| Formula | Symmetry | Case | Method | Remark | Result |
|---|---|---|---|---|---|
| γ-titanium monoaluminide | P4/mmm, No. 123 | Pb_Ti defect, site fraction 1/16 | r²SCAN+rVV10 | - | density of states within about 0.4 eV of the Fermi level 0.739 states/eV per atom |
| Ti5Sn3O | P63/mcm | neutral Sn-on-Ti antisite (8-fold site), 36-atom cell | PBEsol | - | density of states within about 0.4 eV of the Fermi level 0.699 states/eV per atom |
| GaInMg5Ca | C2/c, No. 15 | - | LDA | - | density of states within about 0.4 eV of the Fermi level 0.340 states/eV per atom |
| GaAl3P2As2 | Amm2 | - | AM05 | - | formation energy -0.45 eV per atom |
| IrSc6O12 | R-3, No. 148 | - | r2SCAN | - | elastic Debye temperature 578.1 K |
| CuAu2 | I4/mmm, No. 139 | (001) surface plane, 5.5 Å thick layer | r2SCAN | - | work function 4.94 eV |
| Cr4Ni | Fmmm | - | MEAM (force field) | - | volume 11.7 Å³ per atom |
| AgPd5Y2 | I4/mmm, No. 139 | Cu_Ag defect, site fraction 1/4 | HSE06 | doubtful: it includes the strain energy of another functional's geometry | substitution energy 0.04 eV |
| Ta3W2Mo | P4/mmm | (110) surface, 4.5 Å film | PBEsol | - | work function 4.70 eV |
| BaIrGaO6 | P312 | (11-20) surface, 10.4 Å film | HSE06 | - | ionization potential 6.73 eV |
| Fe9Al2Ga | P-3m1 | - | SevenNet-l3i5 (machine-learned potential) | - | shear modulus (Hill average) 62.31 GPa; Young's modulus (Hill average) 168.4 GPa; highest zone-centre vibration of the computed cell 338.0 cm⁻¹; energy of mixing from Fe3Ga and Fe3Al in the Pm-3m structure -4.883 meV/atom; Poisson's ratio (Hill average) 0.352; longitudinal speed of sound in a polycrystal 6.179 km/s |
| GaAcF6 | R-3m, No. 166 | (11-20) surface plane, 7.1 Å thick layer | PBEsol | - | ionization potential 9.16 eV |
| ordered PtS1.5Se0.5 | P21/m, No. 11 | - | r²SCAN+D3(BJ) | - | calculated band gap 0.56 eV |
| In3Te4 | R-3m | - | HSE06+D3(BJ) | - | density of states within about 0.4 eV of the Fermi level 0.193 states/eV per atom |
| ZrMgSb | I4/mmm, No. 139 | - | r²SCAN+SOC | - | density of states within about 0.2 eV of the Fermi level 0.473 states/eV per atom |
| Rh5Sc2P2 | P4/mmm, No. 123 | neutral Rh_i defect, pure-element reservoirs, 36-atom supercell | HSE06 | doubtful: it includes the strain energy of another functional's geometry | formation energy 1.36 eV |